Computed values

| formula | space group | system | functional | shear modulus (VRH average) [GPa] | E_VRH [GPa] | elastic constant C11 [GPa] | elastic constant C12 [GPa] | elastic constant C13 [GPa] |
|---|---|---|---|---|---|---|---|---|
| PtS | P42/mmc | at 5 GPa | DFT-PBEsol | 30.15 | 85.47 | 233.4 | 83.93 | 168.7 |